Relaxed structures from a DFT study of an O vacancy near the interface of SiO2 on the polar faces of Al0.25Ga0.75N

They can include metastable forms and reference structures, such as a clean host or a free molecule. Learned potentials proposed many of the starting structures, and made any amorphous part.

A periodic cell (Al20Ga59H6N75O72Si33, charge -1, net moment 1 μB), relaxed in HSE06:
265
Lattice="11.4786 0 0 -0.4415 11.4701 0 0.8757 -0.6175 24.9292" pbc="T T T"
N 8.512 7.169 0.51
N 2.33 8.826 0.453
N 4.654 11.062 0.579
N 9.44 4.147 0.671
N 6.272 4.884 0.734
N 3.331 5.704 0.709
N 0.193 6.429 0.705
N 5.445 7.937 0.684
N 1.072 3.382 0.846
N 10.784 9.552 0.842
N 1.915 0.411 0.878
N 10.411 1.125 0.921
N 7.264 1.9 0.855
N 4.173 2.682 0.938
N 7.816 10.333 0.857
Ga 10.331 7.701 1.24
Ga 4.125 9.301 1.222
Ga 3.781 0.841 1.318
Ga 11.191 4.684 1.345
Ga 8.064 5.389 1.256
Ga 1.957 7.019 1.268
Ga 7.247 8.517 1.315
Al 1.084 10.057 1.28
Ga 6.82 0.088 1.354
Ga 9.052 2.385 1.405
Ga 2.829 3.959 1.421
Al 5.056 6.167 1.368
Al 9.527 10.849 1.441
Al 0.628 1.649 1.466
Ga 5.946 3.161 1.491
N 8.093 5.428 3.228
N 2.029 7.002 3.238
N 10.334 7.707 3.205
N 7.217 8.473 3.247
N 4.162 9.219 3.207
N 1.157 9.971 3.186
N 6.827 0.082 3.291
N 3.78 0.844 3.277
N 0.68 1.635 3.318
N 9.032 2.394 3.337
N 2.865 3.984 3.348
N 11.225 4.676 3.281
N 5.065 6.204 3.261
N 9.507 10.786 3.301
N 5.966 3.191 3.393
Ga 2.005 0.314 3.873
Ga 10.38 1.114 3.933
Ga 4.184 2.642 3.944
Ga 1.089 3.425 3.949
Ga 9.45 4.191 3.932
Al 6.381 4.956 3.91
Al 3.319 5.738 3.896
Ga 0.226 6.468 3.874
Ga 8.574 7.202 3.881
Al 5.481 7.976 3.853
Al 2.441 8.748 3.873
Ga 10.843 9.489 3.862
Ga 7.722 10.267 3.9
Ga 4.629 11.012 3.916
Ga 7.27 1.865 3.965
N 5.496 8.006 5.749
N 2.01 0.322 5.806
N 6.41 4.938 5.793
N 3.304 5.743 5.784
N 0.273 6.434 5.833
N 8.608 7.213 5.818
N 2.481 8.725 5.782
N 10.857 9.496 5.797
N 7.709 10.295 5.835
N 10.393 1.101 5.855
N 7.273 1.824 5.886
N 4.196 2.631 5.872
N 1.073 3.429 5.872
N 9.519 4.188 5.869
N 4.673 10.996 5.864
Ga 2.868 3.946 6.439
Al 11.26 4.685 6.449
Al 2.014 6.979 6.419
Ga 10.387 7.723 6.443
Al 4.221 9.235 6.427
Ga 9.513 10.766 6.445
Al 6.854 0.067 6.458
Ga 3.766 0.824 6.478
Ga 0.692 1.6 6.471
Ga 9.056 2.371 6.481
Ga 5.981 3.158 6.499
Ga 8.156 5.436 6.514
Ga 5.093 6.214 6.459
Ga 7.272 8.492 6.453
Ga 1.142 10.013 6.46
N 6.876 0.079 8.326
N 11.268 4.663 8.325
N 2.039 6.971 8.316
N 4.288 9.202 8.316
N 3.746 0.865 8.419
N 0.743 1.562 8.402
N 9.061 2.345 8.399
N 2.921 3.911 8.359
N 5.166 6.182 8.415
N 10.381 7.738 8.37
N 7.272 8.455 8.384
N 1.175 10.071 8.408
N 9.545 10.752 8.36
N 5.967 3.177 8.45
N 8.126 5.397 8.461
Al 4.206 2.65 8.932
Ga 0.234 6.462 8.933
Ga 10.413 1.065 9.003
Ga 1.139 3.39 8.977
Ga 9.511 4.124 9.028
Ga 3.382 5.682 9.005
Al 5.566 7.943 9.017
Ga 2.508 8.771 8.963
Ga 7.764 10.264 9.005
Ga 4.688 11.029 8.977
Al 2.028 0.34 9.067
Ga 7.293 1.829 9.07
Al 6.407 4.909 9.134
Ga 8.624 7.204 9.062
Ga 10.873 9.511 9.065
N 4.178 2.679 10.77
N 10.436 1.107 10.898
N 1.131 3.366 10.887
N 0.306 6.494 10.856
N 5.562 7.936 10.889
N 2.561 8.718 10.921
N 7.823 10.246 10.889
N 4.658 11.02 10.893
N 2.022 0.376 11.036
N 7.334 1.805 11.027
N 9.544 4.047 10.954
N 3.329 5.726 10.97
N 8.674 7.162 10.994
N 10.947 9.503 10.99
N 6.399 4.874 11.115
Al 2.029 6.985 11.189
Ga 3.868 0.908 11.387
Al 0.649 1.648 11.526
Al 9.095 2.273 11.534
Ga 11.332 4.683 11.461
Al 4.309 9.246 11.474
Ga 5.912 3.004 11.579
Ga 2.871 3.901 11.599
Ga 8.252 5.36 11.627
Ga 7.362 8.476 11.559
Ga 10.445 7.736 11.693
Ga 1.227 9.989 11.672
Ga 9.564 10.774 11.674
Ga 6.924 -0.022 11.802
Ga 5.077 6.236 11.78
O 5.15 1.985 13.074
H 2.892 3.876 13.125
O 4.677 9.364 13.141
O 11.816 1.922 13.223
O 11.456 5.167 13.224
H 10.477 7.748 13.236
O 9.144 1.978 13.281
O 8.745 5.2 13.386
O 7.252 8.75 13.372
O 1.598 9.59 13.417
O 4.856 6.242 13.631
Si 6.137 9.892 13.635
Si 10.497 2.059 14.086
Si 10.151 5.202 14.119
Si 5.114 2.381 14.644
Si 2.478 9.387 14.735
O 6.263 3.541 14.792
O 10.327 3.669 14.899
O 3.243 7.958 14.852
Si 4.063 6.582 14.992
O 3.383 10.719 14.999
O 3.639 2.884 15.092
O 5.994 10.254 15.219
O 2.928 5.42 15.277
O 10.164 6.263 15.344
O 5.478 1.171 15.645
O 10.818 1.514 15.604
Si 4.726 11.06 15.812
Si 2.728 3.947 15.881
O 7.676 5.64 15.853
O 1.17 3.483 15.979
O 1.543 9.345 16.048
Si 7.015 4.164 16.069
Si 11.163 2.993 16.218
Si 8.912 6.606 16.306
O 4.971 6.64 16.402
O 8.596 8.195 16.425
O 8.109 3.118 16.648
O 10.666 9.815 16.821
O 5.904 4.347 17.226
Si 0.678 9.426 17.35
Si 9.202 9.394 17.338
O 4.5 10.646 17.349
O 3.146 3.917 17.421
O 8.196 10.656 17.534
O 10.487 3.243 17.646
Si 5.495 5.836 17.728
O 9.346 6.142 17.796
Si 8.903 3.007 18.056
O 0.72 7.988 18.131
O 1.23 10.583 18.371
O 6.828 6.364 18.542
O 8.738 1.559 18.712
Si 3.076 4.677 18.821
Si 5.096 -0.367 18.878
Si 8.2 0.04 18.862
O 4.351 5.682 18.865
O 9.52 8.908 18.857
O 1.741 5.588 18.958
Si 8.295 5.779 18.97
O 6.628 0.053 19.093
O 4.22 0.978 19.111
O 8.369 4.148 19.079
Si 1.236 7.075 19.363
O 4.229 9.839 19.813
Si 1.465 -0.372 19.899
O 3.149 3.462 19.878
O 2.496 7.817 20.044
O 1.91 1.167 20.163
Si 3.383 1.889 20.163
Si 9.685 9.846 20.173
O 8.406 10.824 20.186
O 10.946 10.854 20.237
O 8.812 6.423 20.347
O 11.484 6.845 20.401
Si 3.112 9.132 20.749
O 1.913 10.211 20.915
Si 10.065 7.117 21.101
O 9.823 8.709 21.298
O 4.27 1.905 21.513
O 5.806 -0.226 22.073
O 3.603 8.681 22.233
Si 5.228 1.173 22.576
O 10.059 6.476 22.606
O 5.391 4.242 23.193
O 6.133 8.645 23.152
O 6.415 1.966 23.343
O 11.488 4.295 23.261
O 2.787 4.697 23.339
O 1.578 7.301 23.265
O 10.254 1.915 23.364
O 8.8 4.077 23.375
O 7.394 6.255 23.414
O 1.577 0.855 23.502
O 4.674 6.634 23.55
Ga 6.032 10.39 23.512
O 8.224 -0.568 23.567
O 8.7 8.33 23.625
Si 2.719 8.365 23.577
O 10.349 10.336 23.617
O 4.146 0.631 23.729
Ga 7.035 3.726 23.719
Ga 1.221 5.558 23.686
Si 8.938 6.749 23.73
O 2.019 9.844 23.726
Si 10.237 3.457 23.787
Si 4.233 5.086 23.842
Si 6.153 7.251 23.844
Ga 11.31 0.577 23.88
Si 8.881 9.86 24.024
Si 2.74 -0.071 24.056
H 8.111 1.248 24.761
H 1.974 2.743 24.753
H 11.608 9.03 24.753
H 5.149 2.095 24.856

A periodic cell (Al20Ga59H6N75O72Si33, charge -1, net moment 1 μB), relaxed in HSE06:
265
Lattice="11.4786 0 0 -0.4415 11.4701 0 0.8757 -0.6175 24.9292" pbc="T T T"
N 8.521 7.194 0.521
N 2.336 8.852 0.466
N 4.666 11.091 0.591
N 9.451 4.172 0.689
N 6.28 4.912 0.746
N 3.34 5.733 0.727
N 0.202 6.454 0.725
N 5.453 7.968 0.701
N 1.93 0.436 0.892
N 10.424 1.148 0.933
N 7.277 1.928 0.865
N 4.188 2.711 0.947
N 1.086 3.41 0.858
N 10.798 9.581 0.856
N 7.831 10.36 0.871
Ga 10.342 7.729 1.25
Ga 4.134 9.332 1.233
Ga 3.796 0.87 1.328
Ga 8.075 5.416 1.265
Ga 1.966 7.048 1.282
Ga 7.26 8.545 1.325
Al 1.098 10.084 1.297
Ga 6.834 0.115 1.36
Ga 9.067 2.41 1.416
Ga 2.844 3.987 1.431
Ga 11.204 4.71 1.357
Al 5.067 6.197 1.38
Al 0.642 1.676 1.473
Ga 5.961 3.19 1.501
Al 9.541 10.876 1.454
N 8.115 5.468 3.241
N 10.353 7.744 3.218
N 4.183 9.256 3.224
N 1.178 10.005 3.203
N 6.85 0.117 3.302
N 3.803 0.879 3.29
N 0.702 1.669 3.328
N 11.247 4.712 3.293
N 5.085 6.243 3.275
N 2.048 7.039 3.253
N 7.238 8.509 3.261
N 9.528 10.82 3.316
N 9.055 2.428 3.351
N 5.989 3.226 3.404
N 2.887 4.02 3.358
Ga 2.028 0.349 3.884
Ga 10.405 1.147 3.944
Ga 4.205 2.679 3.95
Ga 9.473 4.23 3.937
Al 6.403 4.994 3.915
Al 3.339 5.775 3.905
Ga 0.246 6.506 3.884
Ga 8.596 7.242 3.897
Al 5.505 8.015 3.867
Al 2.463 8.785 3.888
Ga 10.864 9.524 3.876
Ga 7.743 10.304 3.913
Ga 4.655 11.049 3.928
Ga 7.293 1.899 3.974
Ga 1.111 3.46 3.956
N 2.043 0.362 5.817
N 6.438 4.984 5.798
N 3.331 5.787 5.796
N 0.3 6.482 5.845
N 8.64 7.265 5.839
N 5.53 8.053 5.768
N 2.512 8.77 5.8
N 10.886 9.54 5.812
N 10.428 1.141 5.868
N 7.303 1.864 5.899
N 4.224 2.676 5.879
N 1.102 3.473 5.879
N 9.551 4.237 5.875
N 7.741 10.34 5.852
N 4.711 11.039 5.882
Ga 2.894 3.989 6.449
Al 2.04 7.022 6.43
Al 4.252 9.28 6.441
Al 6.892 0.109 6.48
Ga 3.802 0.868 6.477
Ga 0.731 1.647 6.481
Ga 9.093 2.419 6.475
Ga 6.01 3.204 6.493
Al 11.295 4.733 6.457
Ga 8.187 5.484 6.514
Ga 5.121 6.259 6.462
Ga 10.423 7.771 6.469
Ga 7.306 8.545 6.478
Ga 1.168 10.056 6.476
Ga 9.545 10.807 6.461
N 11.313 4.72 8.332
N 2.07 7.019 8.328
N 4.327 9.256 8.338
N 6.93 0.125 8.363
N 3.803 0.912 8.416
N 0.801 1.612 8.409
N 9.107 2.405 8.388
N 6.004 3.232 8.445
N 2.955 3.959 8.37
N 5.199 6.239 8.418
N 10.429 7.798 8.4
N 7.317 8.525 8.422
N 1.206 10.117 8.425
N 9.579 10.799 8.379
N 8.16 5.457 8.458
Al 4.245 2.699 8.933
Ga 10.462 1.119 8.997
Ga 7.345 1.908 9.043
Ga 1.172 3.442 9.004
Ga 9.555 4.187 9.018
Ga 3.412 5.734 9.008
Ga 0.271 6.509 8.972
Al 5.607 7.991 9.024
Ga 2.537 8.815 8.967
Ga 4.724 11.084 8.977
Al 2.093 0.383 9.069
Al 6.442 4.966 9.124
Ga 8.673 7.253 9.069
Ga 10.904 9.578 9.12
Ga 7.829 10.323 9.057
N 4.225 2.736 10.767
N 10.499 1.176 10.862
N 1.165 3.419 10.923
N 9.578 4.127 10.923
N 0.345 6.546 10.901
N 5.615 7.983 10.904
N 2.609 8.771 10.923
N 4.729 11.071 10.92
N 2.134 0.401 11.008
N 7.387 1.887 11.015
N 3.361 5.784 10.967
N 8.722 7.223 10.996
N 7.9 10.32 10.997
N 6.427 4.928 11.094
N 10.962 9.598 11.05
Al 2.067 7.043 11.219
Al 4.351 9.283 11.446
Ga 3.939 0.987 11.482
Al 0.74 1.658 11.492
Al 9.186 2.369 11.528
Ga 5.951 3.069 11.55
Ga 11.344 4.723 11.532
Ga 7.415 8.508 11.549
Ga 6.963 0.07 11.607
Ga 2.909 3.957 11.599
Ga 8.284 5.412 11.621
Ga 10.491 7.797 11.736
Ga 1.27 10.048 11.684
Ga 5.103 6.258 11.778
Ga 9.672 10.91 11.867
O 5.11 1.847 13.024
H 3.003 3.933 13.118
O 4.725 9.382 13.127
O 0.517 1.523 13.188
O 9.321 2.037 13.215
O 11.354 5.155 13.287
H 10.484 7.851 13.268
O 8.652 5.218 13.367
O 7.332 8.745 13.398
O 1.584 9.519 13.407
O 4.847 6.241 13.62
Si 10.53 1.072 13.733
Si 6.132 9.694 13.782
Si 10.033 5.192 14.188
Si 5.064 2.291 14.605
O 6.244 3.42 14.714
O 3.199 7.881 14.826
Si 2.406 9.298 14.755
O 3.596 2.793 15.031
Si 4.003 6.483 14.98
O 3.358 10.602 14.997
O 10.07 3.925 15.186
O 2.877 5.309 15.209
O 9.99 6.486 15.204
O 5.975 10.18 15.291
O 10.67 1.344 15.355
O 5.431 1.079 15.609
O 1.056 3.279 15.697
Si 2.574 3.813 15.768
Si 4.658 10.992 15.842
Si 10.987 2.842 15.925
O 7.62 5.523 15.867
Si 6.983 4.026 16.03
O 1.471 9.276 16.055
Si 8.803 6.591 16.271
O 4.918 6.55 16.376
O 8.373 8.158 16.478
O 7.991 2.938 16.658
O 10.56 9.676 16.776
O 5.794 4.208 17.119
O 2.908 3.798 17.336
Si 0.571 9.347 17.344
Si 9.092 9.322 17.348
O 4.43 10.576 17.365
O 10.483 2.88 17.489
O 8.121 10.606 17.559
Si 5.442 5.687 17.675
O 9.313 6.134 17.741
Si 8.93 2.849 17.981
O 0.666 7.923 18.137
O 1.094 10.526 18.356
O 6.779 6.165 18.516
Si 2.956 4.562 18.733
O 8.667 1.478 18.776
O 4.26 5.53 18.768
Si 5.029 -0.439 18.899
Si 8.13 -0.026 18.898
O 1.656 5.508 18.93
Si 8.298 5.665 18.908
O 9.465 8.855 18.86
O 8.477 4.053 18.988
O 6.554 -0.023 19.114
O 4.144 0.897 19.111
Si 1.183 6.993 19.355
O 3.055 3.369 19.814
O 4.16 9.764 19.819
Si 1.373 -0.452 19.898
O 2.463 7.707 20.04
O 1.855 1.069 20.202
Si 3.312 1.818 20.156
Si 9.609 9.778 20.185
O 8.312 10.728 20.219
O 8.781 6.321 20.304
O 10.857 10.801 20.267
O 11.442 6.782 20.408
Si 3.041 9.042 20.737
O 1.814 10.087 20.881
Si 10.007 7.04 21.076
O 9.752 8.628 21.292
O 4.23 1.884 21.492
O 5.789 -0.217 22.078
O 3.566 8.638 22.223
Si 5.213 1.191 22.562
O 10.013 6.44 22.599
O 5.384 4.258 23.212
O 6.123 8.672 23.167
O 6.408 1.987 23.317
O 11.492 4.311 23.28
O 1.536 7.336 23.313
O 10.256 1.93 23.388
O 8.797 4.083 23.399
O 2.785 4.732 23.359
O 7.386 6.275 23.435
O 1.584 0.88 23.522
Ga 6.038 10.42 23.515
O 8.231 -0.548 23.582
O 4.677 6.657 23.572
O 8.704 8.347 23.645
Si 2.706 8.381 23.59
O 10.357 10.351 23.622
O 4.152 0.669 23.744
Ga 7.031 3.74 23.721
Ga 1.215 5.582 23.702
Si 8.932 6.764 23.74
O 2.043 9.876 23.727
Si 10.24 3.474 23.803
Ga 11.318 0.593 23.886
Si 4.233 5.112 23.859
Si 6.152 7.279 23.86
Si 8.889 9.879 24.035
Si 2.752 -0.042 24.07
H 8.131 1.276 24.771
H 1.986 2.772 24.765
H 11.623 9.056 24.767
H 5.16 2.119 24.863

A periodic cell (Al20Ga59H6N75O72Si33, charge -2), relaxed in HSE06:
265
Lattice="11.4786 0 0 -0.4415 11.4701 0 0.8757 -0.6175 24.9292" pbc="T T T"
N 8.521 7.191 0.516
N 2.336 8.851 0.458
N 4.666 11.088 0.586
N 9.451 4.17 0.682
N 6.28 4.91 0.739
N 3.34 5.73 0.721
N 0.202 6.452 0.719
N 5.454 7.965 0.696
N 10.798 9.579 0.85
N 1.929 0.434 0.885
N 10.424 1.146 0.926
N 7.278 1.926 0.858
N 4.188 2.708 0.94
N 1.086 3.407 0.853
N 7.832 10.358 0.864
Ga 4.135 9.329 1.232
Ga 3.796 0.868 1.328
Ga 8.074 5.414 1.266
Ga 1.965 7.046 1.28
Ga 10.343 7.727 1.25
Ga 7.26 8.543 1.324
Al 1.098 10.083 1.295
Ga 6.835 0.113 1.359
Ga 9.067 2.408 1.415
Ga 2.844 3.984 1.43
Ga 11.203 4.708 1.357
Al 5.068 6.194 1.378
Al 0.642 1.673 1.472
Ga 5.961 3.188 1.499
Al 9.541 10.874 1.452
N 8.114 5.464 3.237
N 2.048 7.035 3.247
N 10.352 7.741 3.213
N 4.183 9.252 3.216
N 1.178 10.002 3.196
N 6.85 0.114 3.294
N 3.803 0.877 3.284
N 0.702 1.667 3.323
N 9.054 2.425 3.345
N 11.246 4.709 3.289
N 5.085 6.238 3.269
N 7.238 8.505 3.255
N 9.528 10.817 3.31
N 5.989 3.223 3.398
N 2.886 4.017 3.353
Ga 2.028 0.347 3.886
Ga 10.404 1.146 3.947
Ga 9.472 4.225 3.943
Al 6.402 4.99 3.92
Al 3.339 5.772 3.907
Ga 0.245 6.503 3.888
Ga 8.596 7.239 3.9
Al 5.505 8.011 3.868
Al 2.463 8.782 3.888
Ga 10.864 9.521 3.878
Ga 7.743 10.301 3.914
Ga 4.655 11.046 3.929
Ga 7.292 1.896 3.975
Ga 4.206 2.676 3.954
Ga 1.111 3.457 3.958
N 2.042 0.358 5.812
N 6.437 4.978 5.797
N 3.33 5.783 5.792
N 0.299 6.478 5.842
N 8.639 7.261 5.835
N 5.529 8.047 5.76
N 2.511 8.765 5.792
N 10.886 9.534 5.807
N 7.74 10.337 5.844
N 10.426 1.14 5.864
N 7.302 1.86 5.892
N 4.225 2.673 5.875
N 1.101 3.47 5.875
N 9.549 4.231 5.874
N 4.711 11.034 5.872
Al 2.041 7.019 6.435
Al 4.253 9.276 6.444
Al 6.891 0.105 6.486
Ga 3.803 0.862 6.484
Ga 0.729 1.642 6.486
Ga 9.086 2.412 6.489
Ga 6.013 3.197 6.509
Ga 2.894 3.986 6.455
Al 11.293 4.728 6.463
Ga 8.184 5.481 6.524
Ga 5.122 6.256 6.47
Ga 10.421 7.768 6.477
Ga 7.304 8.542 6.484
Ga 1.169 10.051 6.481
Ga 9.544 10.804 6.464
N 11.31 4.715 8.333
N 2.068 7.015 8.325
N 4.327 9.248 8.327
N 6.93 0.118 8.353
N 3.803 0.909 8.409
N 0.801 1.608 8.405
N 9.098 2.397 8.395
N 2.954 3.955 8.37
N 5.198 6.233 8.418
N 10.426 7.793 8.402
N 7.315 8.52 8.414
N 1.208 10.111 8.421
N 9.584 10.797 8.369
N 6.006 3.222 8.452
N 8.157 5.454 8.46
Al 4.245 2.692 8.94
Ga 10.459 1.114 9.002
Ga 1.17 3.436 9.01
Ga 9.548 4.18 9.026
Ga 3.412 5.731 9.017
Ga 0.27 6.505 8.979
Al 5.606 7.991 9.035
Ga 2.545 8.813 8.977
Ga 4.734 11.077 9.004
Al 2.096 0.379 9.071
Ga 7.339 1.877 9.092
Al 6.439 4.957 9.137
Ga 8.664 7.256 9.084
Ga 10.902 9.577 9.125
Ga 7.827 10.325 9.078
N 4.221 2.731 10.768
N 10.501 1.178 10.863
N 1.163 3.413 10.924
N 9.573 4.124 10.927
N 0.345 6.537 10.905
N 5.612 7.981 10.902
N 2.607 8.763 10.924
N 4.724 11.063 10.91
N 2.13 0.399 10.999
N 7.385 1.861 11.048
N 3.359 5.778 10.969
N 8.717 7.218 11.004
N 10.97 9.592 11.049
N 7.923 10.316 10.972
N 6.422 4.922 11.099
Al 2.067 7.038 11.226
Ga 3.952 0.966 11.469
Al 0.742 1.649 11.495
Al 9.174 2.36 11.534
Ga 11.339 4.715 11.535
Al 4.355 9.292 11.478
Ga 5.953 3.05 11.564
Ga 2.912 3.95 11.602
Ga 8.276 5.411 11.626
Ga 7.418 8.529 11.584
Ga 10.485 7.796 11.734
Ga 1.276 10.046 11.681
Ga 6.98 0.026 11.842
Ga 5.108 6.272 11.784
Ga 9.648 10.899 11.848
O 5.083 1.888 13.033
H 2.966 3.937 13.123
O 4.707 9.375 13.15
O 0.534 1.505 13.192
O 9.355 2.062 13.222
O 11.346 5.138 13.293
H 10.497 7.844 13.267
O 8.643 5.205 13.374
O 7.287 8.776 13.397
O 1.591 9.526 13.406
O 4.823 6.207 13.621
Si 10.539 1.061 13.726
Si 6.16 9.904 13.66
Si 10.023 5.185 14.19
Si 5.051 2.305 14.614
O 6.235 3.434 14.729
Si 2.431 9.313 14.746
O 3.194 7.883 14.845
O 3.585 2.817 15.039
Si 4.002 6.492 14.981
O 3.348 10.629 15.021
O 10.059 3.933 15.209
O 2.862 5.329 15.234
O 9.982 6.487 15.201
O 5.985 10.226 15.248
O 10.678 1.343 15.354
O 5.405 1.108 15.634
O 1.047 3.292 15.707
Si 2.564 3.83 15.773
Si 4.687 10.998 15.821
Si 10.982 2.841 15.924
O 7.615 5.526 15.884
Si 6.978 4.028 16.041
O 1.469 9.281 16.04
Si 8.798 6.598 16.267
O 4.92 6.546 16.381
O 8.375 8.163 16.487
O 7.988 2.938 16.669
O 10.561 9.686 16.782
O 5.8 4.207 17.144
O 2.899 3.801 17.345
Si 9.092 9.33 17.347
Si 0.579 9.351 17.328
O 4.464 10.575 17.355
O 10.482 2.872 17.495
O 8.127 10.616 17.571
Si 5.443 5.692 17.678
O 9.314 6.142 17.741
Si 8.931 2.852 17.985
O 0.671 7.928 18.133
O 1.102 10.526 18.351
O 6.779 6.172 18.528
Si 2.959 4.568 18.735
O 8.666 1.487 18.794
O 4.261 5.537 18.776
Si 5.039 -0.437 18.881
Si 8.132 -0.019 18.907
O 1.658 5.512 18.942
Si 8.299 5.672 18.906
O 9.466 8.86 18.862
O 8.484 4.06 18.993
O 6.558 -0.016 19.137
O 4.147 0.898 19.1
Si 1.186 7.001 19.35
O 3.063 3.373 19.819
O 4.164 9.771 19.813
Si 1.38 -0.449 19.889
O 2.465 7.715 20.038
Si 3.32 1.818 20.144
O 1.86 1.073 20.193
Si 9.614 9.785 20.183
O 8.32 10.736 20.228
O 8.784 6.328 20.304
O 10.866 10.805 20.265
O 11.446 6.793 20.407
Si 3.047 9.05 20.73
O 1.821 10.095 20.88
Si 10.01 7.048 21.072
O 9.758 8.636 21.294
O 4.236 1.879 21.483
O 5.788 -0.225 22.08
O 3.568 8.641 22.219
Si 5.214 1.186 22.555
O 10.016 6.444 22.596
O 5.383 4.254 23.209
O 6.126 8.668 23.163
O 6.41 1.984 23.309
O 11.492 4.311 23.274
O 1.539 7.335 23.305
O 10.26 1.93 23.38
O 8.797 4.078 23.39
O 2.786 4.731 23.352
O 7.389 6.272 23.429
O 1.584 0.879 23.515
Ga 6.038 10.415 23.517
O 8.231 -0.55 23.576
O 4.68 6.653 23.564
O 8.704 8.346 23.641
Si 2.706 8.382 23.584
O 10.357 10.351 23.614
O 4.15 0.671 23.738
Ga 7.031 3.737 23.718
Ga 1.215 5.581 23.699
Si 8.934 6.763 23.736
O 2.041 9.877 23.719
Si 10.24 3.473 23.798
Ga 11.318 0.591 23.883
Si 4.234 5.11 23.856
Si 6.154 7.275 23.857
Si 8.89 9.877 24.03
Si 2.752 -0.042 24.065
H 8.131 1.274 24.765
H 1.986 2.77 24.76
H 11.623 9.053 24.761
H 5.158 2.116 24.857
